Simulation summary

compound  symmetry  case  functional  result
indium monoselenide (InSe)  P63/mmc, No. 194  -  r2SCAN+D3(BJ)  DOS at the Fermi level 0.290 states/eV per atom; ⟨vF⟩ 8.317 10⁵ m/s
ordered Ta0.5Nb0.5Se4  P422, No. 89  -  DFT (PBE)  DOS at the Fermi level 0.251 states/eV per atom; G_VRH 33.27 GPa; Young's modulus (Voigt–Reuss–Hill average) 80.92 GPa; C11 103.8 GPa; C12 24.45 GPa; C13 11.14 GPa
WVN2  P3m1  -  DFT (PBE)  DOS at the Fermi level 0.363 states/eV per atom
Sn2ZnCuO6  R3, No. 146  -  DFT (PBE)  DOS at the Fermi level 0.487 states/eV per atom; DOS spin polarization near EF -100 %; max. atomic spin moment ms 0.629 μ_B
Pb2TlIr2  P-3m1, No. 164  +2.4% uniaxial strain along [0001]  r2SCAN meta-GGA  DOS at the Fermi level 0.320 states/eV per atom
rock-salt scandium arsenide  -  -  r2SCAN meta-GGA  DOS at the Fermi level 0.108 states/eV per atom; G_VRH 61.75 GPa; Young's modulus (Voigt–Reuss–Hill average) 151.4 GPa; C11 205.3 GPa; C12 35.50 GPa; C44 49.78 GPa
VSi  Fm-3m  -  DFT-LDA  DOS at the Fermi level 0.960 states/eV per atom; ⟨vF⟩ 3.666 10⁵ m/s
MoNbS2Se2  P3m1, No. 156  -  PBE+D3(BJ)  DOS at the Fermi level 0.498 states/eV per atom; G_VRH 30.46 GPa; Young's modulus (Voigt–Reuss–Hill average) 77.29 GPa; C11 180.8 GPa; C12 50.59 GPa; C13 11.76 GPa